* rock-salt ScAs (Fm-3m): CHGNet 0.3.0 (machine-learned potential) aggregate compressional wave velocity VP 4.861 km s⁻¹, transverse wave speed cT in a polycrystalline solid 2.298 km s⁻¹, elastic-constant Debye temperature TD 278.7 K
* InAl3P4 (P-4m2), on the lattice of InGa3P4: DFT-LDA theoretical band gap Eg 1.33 eV